Compound & Symmetry & Theory & Remark & Energy relative to the Cmcm structure [meV/atom] \\
\hline
SnSe & F$\bar{4}$3m & r2SCAN+rVV10 & - & 371.4 \\
ScSi$_{2}$ & Fm$\bar{3}$m & PET-OMat-S (machine-learned potential) & - & 597.8 \\
BrI & F$\bar{4}$3m & PET-OMAD-S (machine-learned potential) & doubtful: it includes the strain energy of another functional's geometry & 565.8 \\
CuAl & R$\bar{3}$m & RPA@r2SCAN & - & 59.14 \\
NbIr2Co & P4/mmm & HSEsol & doubtful: it includes the strain energy of another functional's geometry & -5.66 \\
InTe$_{2}$ & Pa$\bar{3}$ & PET-OMAD-S (machine-learned potential) & doubtful: it includes the strain energy of another functional's geometry & 115.4 \\
LiTaO$_{3}$ & P4/mbm & DFT-LDA & doubtful: it includes the strain energy of another functional's geometry & -120.1 \\